Simulation summary

We ran r2SCAN+rVV10 on chalcopyrite CdSiAs2 and found that its calculated least direct gap is 1.15 eV. Experiment gives it a band gap of 1.6 eV.